{"formula": "Sn2O4Se", "sg": "P2/m", "xc": "r²SCAN+rVV10", "net moment [μB/atom]": 0.00}